Al2O5Si (Cmcm, orthorhombic); GGA-PBEsol; static dielectric constant: 11.2 [expt.: Al2O5Si (sillimanite, Pnma): static permittivity 11 (298 K)]